Simulation summary

When the reaction In-O + H2S → In-SH + H-O of one molecule with one In-O bond in amorphous-phase In<sub>2</sub>O<sub>3</sub> (at one 2.1 Å bond picked as typical, with the attacked In bonded to 5 O, and the leaving O to 4 In at angles of 99°, 106° and 126° to the bond, with the molecule beside it, before it reacts) is calculated with r²SCAN+rVV10 (remark: a learned potential made the glass; other bonds change too), the internuclear distance r between the attacked indium and the leaving oxygen is 2.32 Å, the internuclear distance r between the attacked indium and the sulfur of the attacking molecule is 2.87 Å, the distance d(S–H) between the molecule's S and the H being transferred is 1.38 Å and the internuclear distance r from the migrating H to the leaving-group O is 2.45 Å.